First-principles data

crystal & symmetry & system & theory & remark & formation energy [eV] \\
\hline
Ga$_2$In$_2$P$_3$As & Pmm2 & neutral As antisite on the P site (AsP) (site 2 of 2), 32-atom cell, chemical potentials of the pure elements & DFT-PBE & doubtful: it includes the strain energy of another functional's geometry & 0.2 \\
rhombohedral WS$_2$ & - & neutral S self-interstitial (S$_{\mathrm{i}}$), 36-site supercell, μ_W at the W-rich limit & PET-OMat-S (machine-learned potential) & doubtful: it includes the strain energy of another functional's geometry & 5.9 \\
zinc-blende AlP & F-43m & neutral Al-site vacancy (VAl), 54-site supercell, μ_P at the P-rich limit & DFT (LDA) & doubtful: it includes the strain energy of another functional's geometry & 3.9 \\
TaSiC$_2$ & P6$_3$mc & neutral Ta-site vacancy (VTa), 32-atom cell, chemical potentials of the pure elements & DFT-PBE & doubtful: it includes the strain energy of another functional's geometry & 3.3 \\
Ru$_3$NbO$_8$ & Cmmm & neutral Ru-site vacancy (VRu) (site 2 of 2), 24-atom cell, chemical potentials of the pure elements & PET-OMAD-S (machine-learned potential) & - & 2.5 \\
AlSc$_3$N$_4$ & R-3m & neutral N-site vacancy (VN) (next to 6 Sc), 32-atom cell, chemical potentials of the pure elements & DFT-r2SCAN & - & 4.4 \\
ZnIrHfCa & F-43m & neutral Ir antisite on the Zn site (IrZn), 32-atom cell, chemical potentials of the pure elements & DFT (LDA) & doubtful: it includes the strain energy of another functional's geometry & -1.1 \\
LaSbTe & P4/nmm & neutral Te self-interstitial (Te$_{\mathrm{i}}$), 24-atom cell, chemical potentials of the pure elements & PET-OMat-S (machine-learned potential) & - & 3.8 \\
AlInPAs & Pm & neutral P-site vacancy (VP) (site 1 of 3), 24-atom cell, chemical potentials of the pure elements & DFT-PBEsol & doubtful & 3.2 \\
Al$_6$AgAuHf$_4$ & C2/m & neutral Al-site vacancy (VAl) (next to 4 Al and 2 Au), 36-atom cell, chemical potentials of the pure elements & DFT-PBE & doubtful: it includes the strain energy of another functional's geometry & 2.2 \\
Al$_4$CuAu & I422 & neutral Cu antisite on the Au site (CuAu), 24-atom cell, chemical potentials of the pure elements & DFT-PBEsol & - & 0.3 \\
MoTiS$_4$ & P-6m2 & neutral Ti self-interstitial (Ti$_{\mathrm{i}}$), 24-atom cell, chemical potentials of the pure elements & optB88-vdW & doubtful: it includes the strain energy of another functional's geometry & -2.0 \\